- monoclinic BiYK2SeS3 (space group Pm): r2SCAN meta-GGA average electron effective mass 0.42 m_0
- hexagonal EuCsS2 (space group P63/mmc): rMS-RPBEl (remark: doubtful: it includes the strain energy of another functional's geometry) E_form -1.5 eV/atom
- monoclinic Rb2GeF2Cl4 (space group C2/m): DFT (PBEsol) (remark: without LO-TO splitting) ω_max(Γ) 570 cm-1
- triclinic AlInBeSeS3 (space group P1): mBEEF (remark: doubtful) hole effective mass (harmonic mean over directions) 1.896 m_0
- Hf2ZnAl3 (space group R-3m): HISS average DOS within approximately ±0.2 eV of the Fermi level 0.277 states/eV per atom
- Cs2NaZnF6 (space group Fm-3m), at 4 GPa: AM05 computed energy gap 0.0 eV
- monoclinic Al2Sr2O5 (space group C2/m): PET-OMat-S (machine-learned potential) (remark: without LO-TO splitting) ω_max(Γ) 718 cm-1
- Al4NAs3 (space group Amm2), +2% biaxial strain in the (010) plane: HSE06 hybrid DFT (remark: without LO-TO splitting) ω_max(Γ) 561 cm-1
- monoclinic LiSeO3F (space group C2/m): r2SCAN+D3(BJ) computed lowest direct band-gap energy E_dir 4.547 eV
- triclinic SnAgI3 (space group P1): WC (remark: doubtful) E_form -0.6 eV/atom
- rhombohedral AgMgCl3 (space group R-3): PET-OMAD-S+D3(BJ) (machine-learned potential) bulk modulus 49 GPa
- MgHg3SeTe2S (space group Pm), on the lattice of MgCd3SeTe2S: HISS computed energy gap 0.4 eV
- Cs2LiIrBr6 (space group P-3m1): PET-OMat-S (machine-learned potential) average volume per atom 34 Å³/atom
- orthorhombic ordered Ge0.75Si0.25O2 (space group Pmmm): rigid-ion Morse (force field) average volume per atom 9 Å³/atom
- hexagonal Sc2SbS (space group P-6m2): DFT (PBEsol) average volume per atom 21 Å³/atom
- SrPbSe2 (space group R-3m): HSE06 hybrid DFT average volume per atom 30 Å³/atom
- LaZn2Al2 (space group I4/mmm): DFT (PBEsol) room-temperature resistivity 14 μΩ·cm
- monoclinic NbCa5O6 (space group C2/m): DFT (PBEsol) average DOS within approximately ±0.4 eV of the Fermi level 0.473 states/eV per atom
- cubic diamond (C), +1.5% shear strain between [110] and [001]: r2SCAN meta-GGA mean nearest-neighbour distance 1.533 angstrom, minimum first-shell coordination distance d_min of C 1.533 angstrom, distance from carbon to the furthest atom in its first coordination sphere 1.553 angstrom
- orthorhombic AlGa3Sc2N6 (space group Cmmm): DFT (PBEsol) shear sound speed (polycrystalline) 5.043 km/s, Debye temperature from elastic constants 773.5 K
- monoclinic IrW7 (space group C2/m): SevenNet-0 (machine-learned potential) bulk modulus 321 GPa
- tetragonal Rb2Cs2OBr2 (space group I4/mmm): optB88-vdW Hill shear modulus 7.60 GPa, VRH-averaged elastic modulus E 20.24 GPa, elastic modulus C11 41.86 GPa, elastic modulus C12 9.31 GPa, elastic modulus C13 9.75 GPa, elastic modulus C33 38.19 GPa
- orthorhombic AgFrS (space group Cmcm): r2SCAN meta-GGA average volume per atom 36 Å³/atom
- NbRuIrCo (space group Pmmm), +1.6% biaxial strain in the (001) plane: HSE06 hybrid DFT (remark: without LO-TO splitting) ω_max(Γ) 222 cm-1
- tetragonal V2AlYO8 (space group I-4): HSEsol computed energy gap 3.5 eV
- monoclinic ordered MgSe0.75Te0.25 (space group Cm): r2SCAN meta-GGA E_form -1.4 eV/atom
- orthorhombic Ga3InP3As (space group Amm2), -0.5% uniaxial strain along [001]: HSE06 hybrid DFT average volume per atom 22 Å³/atom
- cubic AlNiCoNb (space group F-43m), +1% uniaxial strain along [111]: optB88-vdW average DOS within approximately ±0.2 eV of the Fermi level 0.990 states/eV per atom, average band velocity magnitude at EF 2.159 10⁵ m/s, spin polarization ratio near the Fermi energy -25.91 %, highest spin moment of any atom 0.561 μ_B
- tetragonal Al3Ti2 (space group P4/m): PBEsol+DMFT largest screened d-shell local moment in the paramagnetic phase 0.189 μ_B, largest instantaneous d-shell moment m_inst 1.652 μ_B, quasiparticle mass enhancement factor m*/mb 1.190
- rhombohedral Ga2In2P3As (space group R3m): HISS average volume per atom 23 Å³/atom
- MgHg2STe2 (space group P3m1): r2SCAN meta-GGA (remark: doubtful: the gap is so narrow that the bands may be inverted) hole effective mass (harmonic mean over directions) 0.085 m_0
- orthorhombic RuWV4 (space group Cmmm), -3% biaxial strain in the (001) plane: PET-MAD-S 1.6 (machine-learned potential) average volume per atom 13 Å³/atom